Relaxed structures from a DFT study of interstitial V at the 90° Shockley partial in Si (Fd-3m)

They can include metastable forms and reference structures, such as a clean host or a free molecule. Learned potentials proposed many of the starting structures, and made any amorphous part.

The defect in the dipole's cell (Si576V, charge +1, net moment 4 μB), relaxed in r2SCAN:
577
Lattice="18.8433 -18.9121 -0.0004 21.0148 18.9121 -0.0003 0 0 15.3992" pbc="T T T"
Si 23.085 -12.991 0.045
Si 18.68 -12.201 0.042
Si 25.257 -12.157 0.035
Si 11.934 -9.756 0.034
Si 14.191 -9.027 0.002
Si 9.704 -5.781 0.049
Si 30.7 5.808 0.049
Si 26.252 9.06 0.001
Si 28.49 9.863 0.035
Si 15.17 12.168 0.035
Si 21.755 12.21 0.041
Si 17.344 12.997 0.044
Si 21.011 -16.154 0.106
Si 16.565 -15.349 0.098
Si 16.468 -12.994 0.053
Si 7.474 -6.651 0.054
Si 9.696 -3.366 0.069
Si 31.779 -2.886 0.125
Si 5.068 -2.748 0.112
Si 35.375 2.745 0.114
Si 8.648 2.898 0.128
Si 30.63 3.317 0.068
Si 4.343 3.569 0.104
V 32.946 4.307 0.09
Si 32.941 6.791 0.054
Si 23.969 12.998 0.051
Si 17.248 15.348 0.103
Si 23.873 15.358 0.096
Si 19.423 16.157 0.105
Si 37.953 -0.397 0.197
Si 2.484 0.402 0.199
Si 4.742 -0.392 0.265
Si 35.694 0.389 0.264
Si 31.333 -0.605 0.534
Si 9.091 0.62 0.534
Si 29.061 -0.616 1.425
Si 11.361 0.629 1.422
Si 15.744 -0.394 1.686
Si 22.41 -0.387 1.748
Si 18.006 0.396 1.748
Si 24.671 0.402 1.688
Si 26.371 -5.925 1.839
Si 26.431 -3.586 1.798
Si 13.15 -3.468 1.823
Si 19.899 -3.541 1.823
Si 28.647 -2.899 1.781
Si 15.451 -2.739 1.816
Si 22.135 -2.737 1.811
Si 18.284 2.745 1.811
Si 24.96 2.747 1.817
Si 11.776 2.911 1.782
Si 27.257 3.489 1.835
Si 13.991 3.597 1.798
Si 20.519 3.551 1.822
Si 14.053 5.935 1.839
Si 15.295 -9.837 1.934
Si 21.948 -9.844 1.917
Si 28.521 -9.797 1.861
Si 17.529 -9.055 1.919
Si 24.144 -9.037 1.904
Si 30.738 -6.787 1.856
Si 17.56 -6.691 1.875
Si 24.164 -6.693 1.862
Si 19.793 -5.901 1.864
Si 13.088 -5.848 1.881
Si 20.628 5.91 1.863
Si 27.331 5.867 1.877
Si 16.258 6.704 1.862
Si 22.861 6.701 1.874
Si 9.687 6.799 1.857
Si 16.281 9.047 1.904
Si 22.896 9.064 1.917
Si 11.904 9.809 1.861
Si 25.127 9.849 1.931
Si 18.477 9.852 1.916
Si 17.702 -16.149 2.03
Si 19.898 -15.35 2.023
Si 13.097 -12.997 2.001
Si 19.79 -12.994 1.975
Si 15.331 -12.212 1.966
Si 21.987 -12.198 1.964
Si 10.802 -9.007 1.978
Si 10.827 -6.604 1.965
Si 32.917 -5.982 1.965
Si 6.317 -5.884 1.985
Si 32.859 -3.649 2.038
Si 6.246 -3.512 2.024
Si 34.993 -2.768 2.038
Si 8.466 -2.646 2.031
Si 31.937 2.639 2.047
Si 5.44 2.769 2.039
Si 7.569 3.662 2.041
Si 7.508 5.993 1.967
Si 29.59 6.632 1.967
Si 29.605 9.039 1.96
Si 18.442 12.206 1.963
Si 25.106 12.22 1.97
Si 20.64 13 1.972
Si 20.538 15.355 2.022
Si 22.734 16.15 2.029
Si 1.415 -0.402 2.117
Si 39.021 0.405 2.117
Si 34.23 3.494 2.097
Si 34.633 -0.422 2.213
Si 5.807 0.422 2.213
Si 8.087 -0.309 2.394
Si 32.359 0.31 2.39
Si 12.375 -0.302 3.417
Si 28.043 0.313 3.418
Si 25.749 -0.398 3.587
Si 14.669 0.407 3.587
Si 29.651 -3.745 3.731
Si 16.552 -3.537 3.747
Si 23.202 -3.53 3.739
Si 18.814 -2.75 3.744
Si 25.424 -2.741 3.715
Si 12.026 -2.643 3.74
Si 19.081 -0.399 3.679
Si 21.336 0.408 3.68
Si 28.387 2.653 3.742
Si 14.997 2.75 3.715
Si 21.604 2.76 3.744
Si 17.219 3.54 3.739
Si 23.864 3.549 3.749
Si 10.774 3.759 3.732
Si 18.64 -9.84 3.849
Si 25.226 -9.824 3.834
Si 20.855 -9.047 3.836
Si 27.423 -9.048 3.788
Si 14.199 -6.664 3.809
Si 20.885 -6.689 3.794
Si 27.426 -6.728 3.768
Si 29.645 -6.051 3.769
Si 16.454 -5.9 3.794
Si 23.1 -5.886 3.782
Si 17.323 5.896 3.782
Si 23.967 5.912 3.793
Si 10.78 6.064 3.77
Si 12.998 6.74 3.768
Si 19.537 6.699 3.793
Si 26.221 6.68 3.809
Si 13.001 9.06 3.788
Si 19.57 9.057 3.836
Si 15.198 9.835 3.834
Si 21.785 9.851 3.847
Si 16.577 -15.344 3.949
Si 16.459 -12.986 3.906
Si 23.085 -12.991 3.895
Si 18.676 -12.2 3.892
Si 25.257 -12.157 3.885
Si 11.931 -9.841 3.888
Si 14.17 -9.045 3.854
Si 7.474 -6.652 3.904
Si 9.703 -5.78 3.902
Si 9.696 -3.365 3.92
Si 30.712 3.391 3.926
Si 30.708 5.802 3.902
Si 32.933 6.67 3.912
Si 26.252 9.06 3.851
Si 28.491 9.861 3.886
Si 15.169 12.169 3.884
Si 21.754 12.21 3.891
Si 17.343 12.998 3.895
Si 23.969 12.998 3.901
Si 23.872 15.358 3.947
Si 21.01 -16.153 3.956
Si 31.777 -2.883 3.973
Si 5.068 -2.748 3.962
Si 37.958 -0.402 4.05
Si 2.483 0.402 4.049
Si 35.393 2.733 4.019
Si 8.648 2.898 3.978
Si 4.343 3.568 3.954
Si 17.246 15.35 3.955
Si 19.424 16.154 3.956
Si 4.741 -0.392 4.114
Si 35.699 0.378 4.121
Si 31.334 -0.603 4.384
Si 9.091 0.62 4.384
Si 29.061 -0.616 5.271
Si 11.361 0.629 5.272
Si 15.744 -0.395 5.536
Si 24.675 0.405 5.537
Si 26.433 -3.585 5.648
Si 28.649 -2.899 5.631
Si 22.413 -0.386 5.598
Si 18.006 0.395 5.598
Si 11.776 2.911 5.632
Si 13.991 3.597 5.648
Si 28.52 -9.797 5.711
Si 30.738 -6.787 5.706
Si 17.561 -6.69 5.724
Si 24.165 -6.692 5.712
Si 13.085 -5.852 5.729
Si 19.794 -5.899 5.714
Si 26.371 -5.923 5.688
Si 13.149 -3.471 5.672
Si 19.901 -3.54 5.672
Si 15.45 -2.74 5.665
Si 22.137 -2.735 5.661
Si 18.283 2.744 5.66
Si 24.968 2.75 5.666
Si 27.267 3.485 5.675
Si 20.519 3.55 5.673
Si 14.053 5.935 5.689
Si 20.629 5.909 5.713
Si 27.333 5.865 5.729
Si 16.258 6.704 5.711
Si 22.861 6.701 5.723
Si 9.687 6.799 5.707
Si 11.904 9.809 5.711
Si 13.093 -13.013 5.836
Si 19.788 -12.993 5.824
Si 15.319 -12.205 5.822
Si 21.986 -12.197 5.814
Si 15.296 -9.835 5.782
Si 21.948 -9.843 5.766
Si 17.528 -9.052 5.768
Si 10.811 -9.021 5.813
Si 24.144 -9.036 5.754
Si 10.827 -6.616 5.812
Si 32.915 -5.981 5.814
Si 6.317 -5.884 5.835
Si 7.508 5.993 5.816
Si 29.589 6.634 5.816
Si 16.28 9.048 5.754
Si 29.607 9.038 5.811
Si 22.897 9.064 5.767
Si 25.128 9.849 5.78
Si 18.477 9.852 5.766
Si 18.442 12.206 5.813
Si 25.106 12.22 5.82
Si 20.64 13 5.823
Si 17.703 -16.145 5.886
Si 19.899 -15.348 5.874
Si 32.856 -3.648 5.887
Si 6.246 -3.512 5.873
Si 34.988 -2.765 5.889
Si 8.466 -2.646 5.881
Si 31.954 2.655 5.882
Si 5.441 2.769 5.889
Si 34.171 3.528 5.886
Si 7.569 3.662 5.89
Si 20.537 15.356 5.874
Si 22.733 16.15 5.879
Si 1.415 -0.402 5.968
Si 39.022 0.407 5.969
Si 34.619 -0.419 6.068
Si 5.807 0.422 6.063
Si 8.087 -0.309 6.243
Si 32.34 0.32 6.246
Si 12.374 -0.303 7.266
Si 28.045 0.314 7.266
Si 25.751 -0.396 7.436
Si 14.668 0.406 7.436
Si 19.082 -0.399 7.529
Si 21.337 0.409 7.529
Si 27.423 -9.049 7.638
Si 20.885 -6.689 7.643
Si 27.425 -6.729 7.618
Si 29.644 -6.052 7.619
Si 16.454 -5.9 7.644
Si 23.1 -5.886 7.632
Si 29.651 -3.747 7.582
Si 16.552 -3.537 7.596
Si 23.203 -3.53 7.589
Si 18.814 -2.75 7.593
Si 25.425 -2.74 7.565
Si 12.025 -2.645 7.589
Si 14.996 2.75 7.565
Si 28.393 2.655 7.589
Si 21.606 2.759 7.593
Si 17.218 3.54 7.589
Si 23.866 3.549 7.596
Si 10.774 3.759 7.582
Si 17.323 5.896 7.631
Si 23.967 5.911 7.643
Si 10.78 6.064 7.62
Si 12.998 6.74 7.618
Si 19.537 6.699 7.642
Si 13.001 9.061 7.638
Si 23.084 -12.991 7.745
Si 18.673 -12.2 7.742
Si 25.256 -12.157 7.735
Si 11.93 -9.845 7.735
Si 18.64 -9.84 7.698
Si 25.226 -9.824 7.684
Si 14.169 -9.045 7.701
Si 20.855 -9.047 7.686
Si 14.199 -6.664 7.658
Si 9.705 -5.784 7.748
Si 30.715 5.798 7.749
Si 26.22 6.679 7.658
Si 19.57 9.057 7.685
Si 26.253 9.059 7.7
Si 15.198 9.836 7.683
Si 21.785 9.85 7.697
Si 28.491 9.862 7.734
Si 15.168 12.17 7.734
Si 21.755 12.21 7.741
Si 17.342 12.999 7.744
Si 21.013 -16.153 7.805
Si 16.557 -15.347 7.797
Si 16.457 -12.988 7.752
Si 7.474 -6.652 7.754
Si 9.697 -3.368 7.769
Si 31.777 -2.887 7.827
Si 5.068 -2.748 7.811
Si 35.363 2.754 7.812
Si 8.648 2.898 7.827
Si 30.721 3.382 7.771
Si 4.344 3.569 7.803
Si 32.945 6.669 7.755
Si 23.969 12.998 7.75
Si 17.244 15.351 7.803
Si 23.873 15.358 7.796
Si 19.42 16.158 7.805
Si 37.948 -0.397 7.898
Si 2.486 0.402 7.898
Si 4.742 -0.392 7.964
Si 35.691 0.398 7.965
Si 31.332 -0.609 8.235
Si 9.091 0.621 8.233
Si 29.061 -0.618 9.12
Si 11.361 0.63 9.121
Si 15.744 -0.395 9.386
Si 22.413 -0.386 9.447
Si 18.006 0.395 9.447
Si 24.675 0.405 9.386
Si 26.371 -5.924 9.538
Si 26.432 -3.586 9.498
Si 13.149 -3.471 9.522
Si 19.901 -3.54 9.522
Si 28.647 -2.9 9.481
Si 15.45 -2.74 9.515
Si 22.137 -2.735 9.51
Si 18.283 2.745 9.51
Si 24.968 2.75 9.514
Si 11.776 2.911 9.481
Si 27.268 3.485 9.519
Si 13.991 3.597 9.498
Si 20.518 3.55 9.521
Si 14.053 5.935 9.538
Si 15.296 -9.835 9.63
Si 21.948 -9.843 9.616
Si 28.52 -9.797 9.561
Si 17.528 -9.053 9.617
Si 24.144 -9.037 9.604
Si 30.738 -6.787 9.556
Si 17.56 -6.69 9.573
Si 24.165 -6.693 9.561
Si 13.085 -5.852 9.578
Si 19.794 -5.899 9.563
Si 20.628 5.909 9.563
Si 27.332 5.865 9.577
Si 16.258 6.704 9.561
Si 22.861 6.701 9.573
Si 9.687 6.799 9.557
Si 16.28 9.048 9.603
Si 22.897 9.064 9.617
Si 11.904 9.809 9.561
Si 25.127 9.849 9.629
Si 18.477 9.852 9.615
Si 17.705 -16.145 9.722
Si 19.9 -15.348 9.721
Si 13.092 -13.013 9.686
Si 19.787 -12.993 9.673
Si 15.319 -12.206 9.67
Si 21.985 -12.197 9.663
Si 10.811 -9.021 9.659
Si 10.827 -6.616 9.661
Si 32.916 -5.983 9.665
Si 6.317 -5.885 9.684
Si 32.857 -3.651 9.739
Si 6.246 -3.512 9.723
Si 34.988 -2.764 9.737
Si 8.466 -2.646 9.729
Si 31.955 2.655 9.734
Si 5.44 2.769 9.739
Si 34.172 3.528 9.712
Si 7.568 3.662 9.74
Si 7.508 5.993 9.666
Si 29.588 6.635 9.656
Si 29.607 9.038 9.66
Si 18.442 12.206 9.662
Si 25.106 12.22 9.669
Si 20.64 13.001 9.671
Si 20.537 15.356 9.721
Si 22.734 16.15 9.728
Si 1.416 -0.402 9.816
Si 39.023 0.407 9.813
Si 34.618 -0.418 9.909
Si 5.807 0.422 9.913
Si 8.087 -0.309 10.093
Si 32.339 0.319 10.096
Si 12.375 -0.302 11.116
Si 28.044 0.311 11.114
Si 25.75 -0.398 11.285
Si 14.669 0.407 11.286
Si 29.651 -3.747 11.432
Si 16.552 -3.537 11.446
Si 23.201 -3.53 11.439
Si 18.814 -2.75 11.442
Si 25.424 -2.741 11.414
Si 12.026 -2.643 11.438
Si 19.081 -0.399 11.378
Si 21.337 0.408 11.378
Si 28.388 2.652 11.436
Si 14.997 2.75 11.414
Si 21.603 2.759 11.442
Si 17.219 3.54 11.438
Si 23.863 3.549 11.442
Si 10.774 3.759 11.432
Si 18.64 -9.841 11.546
Si 25.226 -9.824 11.534
Si 14.17 -9.046 11.549
Si 20.855 -9.048 11.536
Si 27.423 -9.049 11.488
Si 14.199 -6.664 11.508
Si 20.885 -6.69 11.493
Si 27.425 -6.729 11.468
Si 29.645 -6.052 11.469
Si 16.454 -5.9 11.493
Si 23.1 -5.887 11.481
Si 17.323 5.897 11.481
Si 23.967 5.911 11.493
Si 10.78 6.064 11.47
Si 12.998 6.74 11.468
Si 19.537 6.699 11.492
Si 26.221 6.68 11.506
Si 13.002 9.06 11.488
Si 19.57 9.057 11.535
Si 26.252 9.06 11.55
Si 15.198 9.834 11.533
Si 21.785 9.851 11.546
Si 16.579 -15.345 11.643
Si 16.457 -12.988 11.599
Si 23.084 -12.992 11.594
Si 18.674 -12.2 11.593
Si 25.257 -12.157 11.585
Si 11.931 -9.842 11.582
Si 7.474 -6.652 11.604
Si 9.703 -5.779 11.594
Si 9.696 -3.365 11.617
Si 35.396 2.732 11.606
Si 30.714 3.392 11.614
Si 30.707 5.803 11.594
Si 32.932 6.669 11.6
Si 28.491 9.861 11.583
Si 15.169 12.168 11.584
Si 21.754 12.21 11.59
Si 17.343 12.998 11.593
Si 23.969 12.999 11.6
Si 23.872 15.358 11.645
Si 21.01 -16.153 11.655
Si 31.778 -2.887 11.677
Si 5.068 -2.748 11.661
Si 37.958 -0.4 11.745
Si 2.484 0.402 11.747
Si 8.648 2.898 11.677
Si 4.342 3.568 11.654
Si 17.246 15.35 11.65
Si 19.423 16.155 11.654
Si 4.741 -0.392 11.814
Si 35.699 0.379 11.809
Si 31.333 -0.609 12.085
Si 9.091 0.62 12.083
Si 29.061 -0.619 12.969
Si 11.361 0.629 12.971
Si 15.744 -0.393 13.235
Si 24.673 0.401 13.235
Si 26.43 -3.587 13.348
Si 28.646 -2.901 13.331
Si 22.411 -0.388 13.297
Si 18.006 0.396 13.297
Si 11.776 2.911 13.331
Si 13.991 3.597 13.348
Si 28.52 -9.797 13.411
Si 30.738 -6.787 13.406
Si 17.559 -6.692 13.423
Si 24.164 -6.694 13.411
Si 19.792 -5.902 13.413
Si 26.37 -5.925 13.388
Si 13.088 -5.847 13.427
Si 13.15 -3.467 13.371
Si 19.899 -3.542 13.371
Si 15.451 -2.738 13.365
Si 22.135 -2.737 13.36
Si 18.284 2.745 13.36
Si 24.958 2.747 13.362
Si 27.252 3.49 13.354
Si 20.519 3.551 13.371
Si 14.053 5.935 13.388
Si 20.628 5.91 13.412
Si 27.331 5.867 13.428
Si 16.258 6.704 13.411
Si 22.861 6.701 13.422
Si 9.687 6.799 13.406
Si 11.904 9.809 13.411
Si 13.091 -13.007 13.524
Si 19.79 -12.994 13.522
Si 15.327 -12.217 13.529
Si 21.987 -12.198 13.513
Si 15.293 -9.841 13.478
Si 21.948 -9.844 13.466
Si 17.527 -9.057 13.467
Si 10.802 -9.005 13.494
Si 24.144 -9.037 13.454
Si 10.827 -6.603 13.508
Si 32.917 -5.983 13.515
Si 6.317 -5.884 13.534
Si 34.224 3.478 13.501
Si 7.508 5.993 13.516
Si 29.591 6.633 13.505
Si 16.281 9.047 13.454
Si 29.605 9.039 13.512
Si 22.896 9.064 13.466
Si 25.127 9.85 13.479
Si 18.477 9.852 13.465
Si 18.442 12.206 13.512
Si 25.106 12.22 13.519
Si 20.64 13 13.522
Si 17.702 -16.149 13.579
Si 19.897 -15.35 13.573
Si 32.86 -3.651 13.588
Si 6.246 -3.512 13.573
Si 34.993 -2.768 13.586
Si 8.466 -2.646 13.58
Si 31.946 2.628 13.561
Si 5.44 2.769 13.589
Si 7.568 3.662 13.59
Si 20.538 15.356 13.572
Si 22.734 16.15 13.578
Si 1.416 -0.402 13.666
Si 39.022 0.405 13.665
Si 34.63 -0.422 13.76
Si 5.807 0.422 13.762
Si 8.087 -0.309 13.943
Si 32.352 0.307 13.946
Si 12.375 -0.302 14.966
Si 28.034 0.292 14.964
Si 25.74 -0.406 15.138
Si 14.669 0.407 15.136
Si 19.083 -0.397 15.228
Si 21.338 0.409 15.228
Si 27.423 -9.048 15.338
Si 20.883 -6.691 15.343
Si 27.426 -6.728 15.317
Si 29.645 -6.051 15.319
Si 16.46 -5.894 15.343
Si 23.098 -5.889 15.331
Si 29.651 -3.746 15.281
Si 16.555 -3.532 15.296
Si 23.197 -3.534 15.289
Si 18.816 -2.748 15.293
Si 25.419 -2.747 15.265
Si 12.026 -2.643 15.289
Si 28.323 2.638 15.283
Si 14.997 2.75 15.264
Si 21.605 2.76 15.293
Si 17.219 3.54 15.288
Si 23.865 3.55 15.296
Si 10.774 3.759 15.282
Si 17.323 5.896 15.331
Si 23.966 5.912 15.342
Si 10.78 6.064 15.32
Si 12.999 6.74 15.318
Si 19.537 6.699 15.342
Si 13.002 9.06 15.338
Si 18.639 -9.842 15.397
Si 25.226 -9.824 15.384
Si 20.854 -9.049 15.386
Si 14.206 -6.648 15.357
Si 26.219 6.68 15.357
Si 19.57 9.057 15.385
Si 15.198 9.834 15.384
Si 21.785 9.85 15.396
